compound & space group & theory & ΔH_f [eV atom⁻¹] \\
\hline
Ga3Cd2Ni4 & I4/mmm & r2SCAN & -0.25 \\
Al8Cu4Th & I4/mmm & r2SCAN & -0.30 \\